First-principles data

AuTa (P4/nmm), +2.4% uniaxial strain parallel to [100] | r²SCAN | volume: 17.7 Å^3/atom